Calculated properties

Calculations on Li2MnVO4 in Imma with r2SCAN+U yield a density of 4.08 g/cm³ and an energy above competing phases of 77 meV/atom. With DFT (PBE), we obtain for Ta2ReNi2 in I4/mmm an energy of formation of -0.36 eV per atom.